Computed values

NaIrSe2 [R-3m], (10-17) surface by r²SCAN+rVV10 -> specific surface energy 0.78 J m⁻²
AlCd2CuS4 [No. 82] by r²SCAN -> bulk modulus K 72 GPa